Computed values

Q: What does HISS give for Tc replacing Si in zinc-blende SiGe (space group F-43m) (ordered-alloy cell, N↑ − N↓ equivalent to 1 μB with defect charge 0 and 0 μB with defect charge -1) (remark: such values missed their lab check)?
A: The emission width at 0 K (electron capture at charge 0) is 0.09 eV and the emission width at 0 K (hole capture at charge -1) is 0.09 eV.

Task: estimate the HSE06 result for a C interstitial in α-Al2O3 (remark: a lower state may be missing; this method missed its lab check).
Answer: highest stable charge 4 e and lowest stable charge -2 e

Q: What does HSE06 give for As on Sn's site in free-standing monolayer 1T-SnS2 (remark: such values missed their lab check)?
A: The transition level above valence band (+1/0) is 0.95 eV, the transition level below conduction band (+1/0) is 1.58 eV, the transition level relative to the vacuum level (+1/0) is -6.50 eV, the transition level above valence band (0/-1) is 1.59 eV, the transition level below conduction band (0/-1) is 0.93 eV and the transition level relative to the vacuum level (0/-1) is -5.85 eV.

Task: estimate the r2SCAN+rVV10 result for a short-circuited Pt(111)/wurtzite Al0.67Sc0.33N(0001)/Pt(111) capacitor (8 cation planes thick, ordered alloy with zigzag chains of the rarer cation, fcc Pt strained to fit the film, abrupt single-domain model, with 2/3 N added for each outermost cation at its top interface, polarized away from the top interface) (remark: the same calculation in HSE06 missed its lab check; an electrode reconstructed).
Answer: electron barrier (interface that the polarization points away from) 2.33 eV, electron barrier (interface that the polarization points toward) 2.13 eV, hole barrier (interface that the polarization points away from) 0.94 eV and hole barrier (interface that the polarization points toward) 1.14 eV

Q: What does HSE06 give for Ge replacing Si in α-quartz SiO2 (charge-state-specific ground-state geometry) (remark: not checked against measurements)?
A: The relaxation volume (charge 0) is 1.8 Å³, the slope of the formation energy with tensile biaxial strain in the (001) plane (charge 0) is -6 meV/%, the slope of the formation energy with tensile strain under uniaxial stress along [100] (charge 0, minimum over orientations) is -5 meV/% and the slope of the formation energy with tensile strain under uniaxial stress along [100] (charge 0, maximum over orientations) is 3 meV/%.

Q: What does rev-vdW-DF2 give for the atomic Cl adsorbate on the Al3Sc (111) facet terminated by both Al and Sc (lowest-energy site at a coverage of 1.1 Cl/nm²)?
A: The vibrational frequency of Cl in the fixed host (lowest of three modes) is 40 cm⁻¹, the vibrational frequency of Cl in the fixed host (middle of three modes) is 121 cm⁻¹ and the vibrational frequency of Cl in the fixed host (highest of three modes) is 215 cm⁻¹.

Task: estimate the transition-state theory on HSE06-D3(BJ)//r2SCAN+rVV10 result for the reaction Si-H* + MoOCl4 → Si-MoOCl3* + HCl (ligand exchange on a hydrogen-ended surface) on dimerized Si(100)-(2×1), θ(H) = 1 ML, one H on every dimer atom (1.18 nm² supercell) (remark: not checked against measurements; a higher saddle may lie on the way; a more strongly bound state lies off this path; its electronic state is in doubt; the path was followed in a higher electronic state).
Answer: log10 of the rate constant of crossing the barrier in s⁻¹ (from the adsorbed state, 100 °C) 1.4, log10 of the rate constant of crossing the barrier in s⁻¹ (from the adsorbed state, 200 °C) 3.7, log10 of the rate constant of crossing the barrier in s⁻¹ (from the adsorbed state, 300 °C) 5.2 and log10 of the rate constant of crossing the barrier in s⁻¹ (from the adsorbed state, 400 °C) 6.3

Task: estimate the r2SCAN ΔSCF result for an Ir interstitial in monoclinic HfO2 (space group P21/c) (charge +1, atom: Ir with 4 O at 2.05 to 2.06 Å and 2 Hf at 2.54 Å, part of the defect) (remark: such values missed their lab check, which had only other elements; the frozen core may make Ir's shifts too large).
Answer: core-level Ir 4f binding-energy shift (relative to Ir on Hf's site at charge -1) -0.80 eV, initial-state part of the Ir 4f shift (relative to Ir on Hf's site at charge -1) -0.52 eV and final-state (screening) part of the Ir 4f shift (relative to Ir on Hf's site at charge -1) -0.28 eV

Task: estimate the r2SCAN+rVV10 result for a surface Ga atom (bonded to 5 O; 4.4 Å below the adsorbate-free surface's top heavy atom) beside intact adsorbed SiHCl3 on a-InGaZnO4 with OH coverage of 6.9 nm⁻² (surface concentration Γ = 0.86 nm⁻²) (remark: one small patch, and a learned potential made the glass; the surface is metastable, as it has a lower form; at best metastable, as a reacted form is lower; a bond of the surface opens).
Answer: shortest bond length Ga-O 1.85 Å and longest bond length Ga-O 1.99 Å

Q: What does DD-PBE0 + transition-state theory with r2SCAN prefactors give for V_O in a-Ga-Zn-O (Ga:Zn = 1:2) (mean over samples) (remark: a learned potential made the glass; not checked against measurements)?
A: The activation energy of the defect's diffusivity (charge +2, 100 to 400 °C) is 1.55 eV.

Q: What does harmonic transition-state theory on rev-vdW-DF2 give for the reaction Ti(NH3)Cl4* → Ti(NH3)Cl3* + Cl* on N/Ti-terminated TiN(100) (remark: this method missed its lab check on barriers)?
A: The log10 of the forward rate constant in s⁻¹ (200 °C) is 2.1, the log10 of the forward rate constant in s⁻¹ (300 °C) is 4.0 and the log10 of the forward rate constant in s⁻¹ (400 °C) is 5.2.

Q: What does r2SCAN molecular dynamics give for the recoil ejection of Cu from the surface of pristine Cu(110) (kick along the outward normal to the Cu atom, which has 11 Cu-Cu bonds to the surface and lies 1.14 Å below the highest atom, 0.72 nm² cell at 0 K) (remark: this method missed its lab check on differences between elements' cohesive energies; may be off, as the trajectory didn't conserve energy well; it probably has to squeeze past another atom)?
A: The threshold recoil energy is 5.77 eV and the ratio of the threshold recoil energy to the frozen-atom removal energy is 1.16.

Q: What does r2SCAN give for an In atom (bonded to 6 O; 2.76 Å from the defect) at interstitial H (charge +1; as a hydroxyl; nearest metals Ga at 2.4 Å, Ga at 2.7 Å, In at 2.8 Å, Ga at 3.1 Å and Ga at 3.4 Å) in amorphous In-Ga-Zn oxide (In:Ga:Zn = 3:2:1) (remark: not checked against measurements; a learned potential made the glass; without the cell's charged background, about 0.2 eV higher per unit of positive charge; with the core hole its sign may differ)?
A: The initial-state In 1s binding-energy shift (relative to its element's mean in the defect-free film) is -0.41 eV and the initial-state In 1s binding-energy shift (relative to the same atom without the defect) is 0.20 eV.

Q: What does rev-vdW-DF2 give for the reaction MoOCl4* → MoOCl3* + Cl* on Mo(110) precovered with 7.1 CH3 per nm² (1.12 nm² cell) (remark: this method missed its lab check on clean surfaces' barriers; the barrier may be too high, as the path starts above the reactants' lowest state; the layer rearranges into a higher form than its reference, and a lower one may exist)?
A: The energy of the transition state relative to the gas-phase reactant is -2.24 eV.

Task: estimate the rev-vdW-DF2 result for the Ir(111) surface reaction step AlH3Cl(s) + IrCl2(s) → AlH2Cl(s) + IrHCl2(s), with (s) denoting an adsorbed surface species (remark: this method puts whole depositions too far uphill; a bond is so stretched that an adsorbate may be little more than its pieces).
Answer: reaction energy (each species adsorbed separately) -0.10 eV

Q: What does r2SCAN + Landauer transport give for the hcp Ru(0001) / 2 atomic planes of bcc Ta(110) / hcp Ru(0001) junction (listed from the bottom up, matched at 11:9:11 surface cells, strained by up to 0.1%, each crystal's close-packed rows turned from the last one's by 5° then 5°) (remark: this method missed its lab check on sharp joins of pure metals; an idealized interface)?
A: The specific resistance is 1.37 fΩ m², the mean electron reflection probability is 69.8 % and the Landauer conductance per area is 0.5097 ×10¹⁵ S/m².